First-principles data

Within HSE, CsI5Zn2 (C2) is found to have a calculated direct band gap of 4.188 eV.